DFT results

monoclinic Ga$_{2}$O$_{3}$, complex formed by a Fe atom occupying a Ga lattice site and a Ca atom occupying a Ga lattice site, charge +1, spin 3/2, on the Ga site with 6 O at a mean 2.00 Å and the Ga site with 6 O at a mean 2.00 Å, about C1 symmetry, nucleus: O with 1 Fe at 1.74 Å, 1 Ga at 1.92 Å and 1 Ca at 2.28 Å, 1.74 Å from the atom with the most spin by r2SCAN on HSE06 geometries (remark: the ground state is unsure) → ¹⁷O quadrupole coupling constant -6.14 MHz, local spin population from Voronoi analysis 0.259 electrons
monoclinic InGaZnO$_{4}$ in No. 10, complex formed by a W atom occupying an In lattice site and a N atom occupying an O lattice site, Ga and Zn ordered in rows, charge +1, spin 1/2, on the In site with 6 O at a mean 2.19 Å and the O site with 1 Ga and 3 In at a mean 2.15 Å, about Cs symmetry, nucleus: In with 6 O at 2.15 to 2.23 Å, 3.32 Å from the atom with the most spin, mean of 2 alike by r2SCAN on HSE06 geometries (remark: sensitive to the k-mesh) → indium-115 quadrupole coupling constant eQV_zz/h 171 MHz, local spin population from Voronoi analysis 0.025 electrons
Se-substituted polar orthorhombic Hf$_{0.5}$Zr$_{0.5}$O$_{2}$ (Pca2_1) with Se on 6.25% of the anion sites, no applied stress, one quasirandom Hf$_{16}$Zr$_{16}$O$_{60}$Se$_{4}$ supercell, single-domain homogeneous reversal, Pbcm-mediated, O crossing from one side of the cation planes to the other by r2SCAN (remark: not checked against measurements) → polarisation switching barrier 60.6 meV per formula unit, E$_{reversed}$ − E$_{initial}$ (dopants fixed in place) 9.9 meV per formula unit, spontaneous polarization P$_{s}$ (half the switched charge along c) 53.2 μC/cm²
the reaction Al(CH3CH(CH2)CH3)2F* → Al(CH3CH(CH2)CH3)F* + CH3CH(CH2)CH3* on Al-terminated NiAl(100) by r2SCAN+rVV10//rev-vdW-DF2 (remark: this method puts whole depositions too far uphill) → surface reaction energy ΔE, each adsorbate in its own cell -0.40 eV
the gas-phase abstraction Cu(P(CH3)3)(acac) + CH3 → Cu(CH3C(O)CHC(CH2)O)(P(CH3)3) + CH4, acac: acetylacetonate by ωB97X-D3(BJ) → first product's Hirshfeld charge on copper 0.28 e, C–H internuclear separation for the new bond in the second-listed product 1.10 angstrom, Mayer bond order between the newly bonded C and H atoms in the second product 1.00, Hirshfeld (stockholder) charge on the second product's C atom -0.17 e
Ni in place of Si at the coincidence-lattice heterointerface of C54 TiSi$_{2}$(001) and a graphene bilayer, 1 solute per 0.59 nm² of interface area, 1:4 surface unit-cell matching, 0.1° relative rotation, graphene strains -2.8% and -3.4%, a ≤ b ≤ c axis order by RPBE+D4 (remark: the same calculation in r2SCAN missed its lab check; an idealized interface, with no sites tried inside the graphene; the fracture surfaces are metastable) → Rice-Wang change in work of separation per solute atom, solute on the TiSi$_{2}$ fracture surface (negative if embrittling) 0.23 eV
fivefold site of GaF$_{3}$(01$\bar{1}$2), reaction Ga(CF3COO)* + 2 F* → Ga vacancy + GaF2(CF3COO)(g) at a top Ga atom (originally bonded to 5 F), 2.01 nm² supercell by r2SCAN+rVV10 (remark: not checked against measurements) → desorption energy of the volatile etch product 5.48 eV
m-ZrO$_{2}$, Pd atom occupying a Zr lattice site, charge +2, spin 1, about C1 symmetry, nucleus: O with 3 Zr at 2.17 to 2.25 Å, 2.61 Å from the atom with the most spin by HSE06 (remark: a lower, rearranged state exists) → principal component of A(¹⁷O) with the smallest absolute value 37.2 MHz, ¹⁷O principal hyperfine coupling constant (middle by magnitude) 37.8 MHz, ¹⁷O A-tensor eigenvalue of largest magnitude -148 MHz, core contribution to the ¹⁷O Fermi contact term 52.9 MHz
zinc-blende Si$_{0.5}$Ge$_{0.5}$ in No. 216, Zn atom occupying a Si lattice site, an ordered alloy, charge -1, spin 1/2, about Cs symmetry, nucleus: Ge with 4 Si at 2.40 to 2.41 Å, 3.89 Å from the atom with the most spin by PBEsol on HSE06 geometries (remark: probably depends on the cell's size; the isotropic part lacks core polarization) → isotropic hyperfine coupling A$_{iso}$ of the ⁷³Ge nucleus -2.94 MHz, ⁷³Ge axial hyperfine parameter b (defined by A∥ = a + 2b) -1.47 MHz
hexagonal TaN in No. 189, He diffusing interstitially, in the (001) plane, where transport is slowest by PBEsol + harmonic transition-state theory on rescaled r2SCAN geometries and vibrations (remark: not checked against measurements; most of the impurity would be trapped at vacancies, so a measured diffusivity would be lower) → log₁₀[D(100 °C)/(m² s⁻¹)] -42.4, log₁₀[D(400 °C)/(m² s⁻¹)] -26.3, log₁₀[D(800 °C)/(m² s⁻¹)] -18.9, diffusion activation energy Q (from the slope of the Arrhenius plot at 400 °C) 2.67 eV, common logarithm of the diffusion frequency factor D₀ in m²/s at 400 °C -6.3
amorphous Ga-Zn oxide (Ga:Zn = 5:1), Zn atom (neighbours O at 1.88, 1.95, 2.00 and 2.07 Å; nearest metal Ga at 2.98 Å; 2.33 Å from the defect) at interstitial H (charge +1; as a hydroxyl; nearest metals Ga at 2.3 Å, Zn at 2.3 Å, Ga at 2.6 Å, Ga at 2.7 Å and Ga at 2.8 Å) by HSE06 on r2SCAN geometries (remark: such values missed their lab check; a learned potential made the glass; includes a lasting rearrangement of the glass) → ⁶⁷Zn NQCC (C_Q) 25.8 MHz, EFG asymmetry parameter η 0.64
pristine GaAs (110) facet, C atom (bonded to H and 2 O) of intact adsorbed HCOOH, at a coverage of 0.74/nm² by PBEsol ΔSCF on r2SCAN+rVV10 geometries (remark: not checked against measurements; less sure, as electrons probably drifted into a level that the hole pulls down) → C 1s binding energy shift vs. gaseous HCOOH (reference C bonded to H and 2 O) -2.42 eV
Co_Ru at the Σ5 (210)[001] STGB of CsCl-type RuAl, Γ = 1/1.19 atoms/nm² by r2SCAN (remark: not checked against measurements; the host has moments that may be an artifact) → change in ideal work of separation per segregant atom, Rice-Wang thermodynamic model, segregant at its most favourable site on either fracture surface (negative if embrittling) -0.31 eV, work of separation with solute minus that without, per area (solute at the most stable site of either fracture surface) -0.04 J/m2, FS segregation energy of the solute from a substitutional site in bulk RuAl, minimum-energy site on either fracture surface (negative = bound) -0.57 eV
amorphous ternary oxide containing indium and gallium in a mole ratio of 3 to 1, In atom (neighbours O at 2.02, 2.05, 2.14, 2.24 and 2.28 Å; nearest metal In at 3.13 Å), quenched structure 8, no defects by r2SCAN ΔSCF (remark: not checked against measurements; a learned potential made the glass) → In 3d core-level shift (CLS) from the mean In binding energy in the pristine film 0.22 eV
Ru(0001) with one hcp-bound O atom per four top-layer Ru atoms (2×2 periodicity), Si atom (bonded to O and 3 C) of intact adsorbed SiMe3(OH), at a coverage of 0.99/nm² by PBEsol ΔSCF on r2SCAN+rVV10 geometries (remark: its lab check passed, but had no case like this; the hole is probably overscreened in this small cell) → Si 2p3/2 BE (vs. E$_{F}$, one-point calibration to experiment) 101.00 eV
H-capped Si(110) with H bonded 1:1 to the top-layer Si atoms, surface Si atom (bonded to 2 Si, and to 2 Cl of the adsorbate; 1.2 Å above the adsorbate-free surface's top heavy atom) beside reacted Cl2 (split into 2 × Cl (on Si)), at a coverage of 0.80/nm² by r2SCAN+rVV10 (remark: other products may be lower) → bond length d(Si-Si) 2.38 angstrom, shortest surface–adsorbate Si–Cl distance 2.07 angstrom, max. Si-Cl bond length (substrate-adsorbate) 2.08 angstrom
H$_{2}$ adsorption on GaN(0001) covered by NH$_{2}$ on 0.75 and NH$_{3}$ on 0.25 of the top Ga atoms, molecular adsorption, coverage 0.95 nm⁻² by rev-vdW-DF2//r2SCAN+rVV10 (remark: not checked against measurements; the slab has an unscreened polarization field) → adsorption energy, negative when adsorption is favourable -0.05 eV
cubic GaP in No. 216, oxygen on the phosphorus sublattice at the Ga-core 30° Shockley partial dislocation, Burgers vector 1/6⟨112⟩, line along ⟨110⟩, glide plane (111), core structure: glide set, with its core atoms paired along the line, one defect per 15.4 Å of line by r2SCAN (remark: this method missed its lab check in Si; includes the potential of a charged line, which depends on the cell) → binding energy to the dislocation in charge state +1 (positive = attractive) 0.86 eV, binding energy to the dislocation in charge state -1 (positive = attractive) 0.79 eV
V_As–H pair near the Al$_{2}$O$_{3}$/In$_{0.5}$Ga$_{0.5}$As(001) heterointerface, cation-terminated substrate, 4.9 Å into the In$_{0.5}$Ga$_{0.5}$As from interface 1, its upper cation-terminated (001) face against Al$_{2}$O$_{3}$ by r2SCAN (remark: one site in one model; not checked against measurements) → binding energy of H relative to a free H atom (positive if bound), charge state +2 before and after binding 3.15 eV
amorphous In-Ga-Zn oxide (In:Ga:Zn = 1:4:1), O atom (bonded to 3 In; 3.99 Å from the defect) at an O vacancy holding two H (charge +2; as one H on metal and a hydroxyl; the missing O was bonded to 2 Ga and 1 Zn; nearest metals Ga at 1.8 Å, Ga at 1.9 Å, Zn at 2.6 Å, Ga at 2.9 Å and Ga at 3.7 Å) by r2SCAN (remark: not checked against measurements; a learned potential made the glass; without the cell's charged background, about 0.2 eV higher per unit of positive charge; with the core hole its sign may differ) → initial-state O 1s binding energy relative to the average for oxygen in the defect-free film -0.52 eV, initial-state O 1s core-level shift (CLS) from the same atom's binding energy in the pristine structure 0.36 eV
amorphous SiO2 on amorphous InGaZnO4, O atom (bonded to 1 H at 0.97 Å, 1 Ga at 1.86 Å and 1 In at 2.35 Å; bonded to the added H; 6.3 Å into the amorphous InGaZnO4 from the interface) at C on O's site with added H (charge +5; 5.2 Å into the amorphous InGaZnO4 from the interface) in a stack by HSE06 ΔSCF (remark: atoms' shifts narrowly missed their lab check; one small model of the interface; includes a wider rearrangement of the stack; an unsure alignment; atoms move off their sites) → defect-induced shift in the O 1s binding energy of the same atom 1.54 eV
polar orthorhombic Hf$_{0.5}$Zr$_{0.5}$O$_{2}$ (space group 29) with cation-site Lu at 6.25% and compensating O vacancies on 1.56% of the O sublattice, (001) film under 0% biaxial strain, one quasirandom Hf$_{15}$Zr$_{15}$Lu$_{2}$O$_{63}$ supercell, lowest of the unconstrained polarization-reversal paths found, 32 f.u. reversed by PBEsol (remark: not checked against measurements; the path passes a structure below both polar states) → polarisation switching barrier 30.6 meV per formula unit
wurtzite AlN in P63mc, Sc on Al's site next to interstitial H, net spin 0 μB at charge +1 and 1 μB at charge 0, in a metastable form at charge +1 by HISS (remark: one charge is never the lowest (negative U)) → total mass-weighted distortion ΔQ (+1/0) 2.42 amu^½ Å, maximum displacement of any atom between the q = +1 and q = 0 geometries 0.98 angstrom
borophosphosilicate glass with three B and two P to 14 Si (modelled as Si28B6P4O75), reaction Si-O + CH3OH → Si-OCH3 + H-O of one molecule with one Si-O bond, at one 1.63 Å bond picked for a low transition state, with the attacked Si bonded to 4 O, and the leaving O to 1 P and 1 Si at an angle of 151° to the bond by r2SCAN on r2SCAN+rVV10 geometries (remark: barely checked against measurements; the glass is a bond-switching model; probably about 0.2 eV too low, to judge by coupled cluster on molecules) → TS energy (relative to the isolated molecule and bare glass) 0.58 eV, barrier height from the molecule's lowest-energy configuration adjacent to the bond 0.84 eV
O-vacancy defect near the interface between GeO$_{2}$ and Ge(001), 0.6 Å into the amorphous GeO2 from interface 1, total charge 0, reaction: among the atoms of Ge-Ge + NH3, a step that breaks N-H and forms Ge-H by r2SCAN (remark: one path at one site in one model; an end point may not be fully relaxed; the path dips below its start; not checked against measurements) → reaction energy, ΔE 0.03 eV
amorphous ternary oxide containing indium and gallium in a mole ratio of 2 to 1, O atom (bonded to 3 In and 1 Ga; 3.69 Å from the defect) at interstitial H (charge -1; as H on metal; nearest metals In at 1.7 Å, Ga at 2.6 Å, In at 2.8 Å, In at 3.0 Å and In at 3.4 Å) by LAK on r2SCAN geometries (remark: such values missed their lab check; a learned potential made the glass; usually not the lowest form at this charge; includes a lasting rearrangement of the glass) → ¹⁷O quadrupolar coupling constant C_Q -2.66 MHz
tetragonal NbAl$_{3}$ in No. 139, Ti atom occupying an Al lattice site, energetically preferred site among the inequivalent ones by PBEsol on r2SCAN geometries (remark: not checked against measurements) → solution energy of Ti relative to bulk Ti and bulk Al 0.52 eV
bimolecular gas-phase exchange W(CH$_{3}$)$_{6}$ + Zn(C$_{2}$H$_{5}$)$_{2}$ → W(C$_{2}$H$_{5}$)(CH$_{3}$)$_{5}$ + Zn(C$_{2}$H$_{5}$)(CH$_{3}$) by transition-state theory with Eckart tunneling on ωB97M-V//ωB97X-D3(BJ) (remark: not checked against measurements; overstated, as the saddle lies below the reactants) → log10 P$_{rxn}$ (per collision, T = 100 °C, high-pressure limit) -9.2, log10 P$_{rxn}$ (per collision, T = 200 °C, high-pressure limit) -9.0, log10 P$_{rxn}$ (per collision, T = 300 °C, high-pressure limit) -8.8, log10 P$_{rxn}$ (per collision, T = 400 °C, high-pressure limit) -8.6
single Re adatom on clean MgO(100) by r2SCAN+rVV10 → adatom–O bond length (shortest) at the most stable site 1.89 angstrom, elevation above the unadsorbed surface's outermost atom at the energetically lowest site 1.95 angstrom, Bader partial charge at the energetically preferred site -0.27 e, absolute value of the Hirshfeld-projected spin moment on the adatom, most stable site 2.78 Bohr magnetons
low-cristobalite SiO$_{2}$(101) (single-silanol coverage: 4.9 nm⁻²), band of the bend of OH bonded to Si (one mode per cell) at the reacting site after the step O-SiMe3* + InMe3 → O-InMe2* + SiMe4 (earlier: SiMe3(NMe2) binds at O-H and loses NMe2 as HNMe2), 1.6 nm² surface cell by rev-vdW-DF2 (remark: not checked against measurements; the product may have lower forms) → infrared intensity per cell for polarization perpendicular to the surface 38 km/mol
corundum (Al$_{2}$O$_{3}$), complex formed by an O vacancy defect and a C atom occupying an Al lattice site, net spin moment: 1 μB for charge -2, 0 μB for charge -3, metastable defect configuration for charge -2 by HISS (remark: it has rearranged away from the named sites; the same atoms are lower as another defect; one charge is never the lowest (negative U); a lower electronic state was found; one vibration describes it poorly; such values missed their lab check) → effective harmonic phonon energy of the q = -2 potential energy curve in the -2/-3 configuration coordinate diagram 38 meV, Huang–Rhys factor for lattice relaxation after the charge-state change -2 → -3, evaluated in charge state -3 100, effective harmonic phonon energy of the q = -3 potential energy curve in the -2/-3 configuration coordinate diagram 49 meV, emission linewidth at 0 K for electron capture by the -2 charge state 0.63 eV
orthorhombic TiSi$_{2}$ in No. 70, K diffusion by exchange with a vacancy, substituting for Si, as a complex with a vacant Si site, axes ordered a < b < c by PBEsol on r2SCAN geometries (remark: not checked against measurements) → vacancy–solute binding energy, positive for attraction 1.70 eV